According to LDA, tetragonal Zr3GeO8 (I-42m) ((001) biaxial strain, ε = +0.8%) has a calculated energy band gap of 3.93 eV.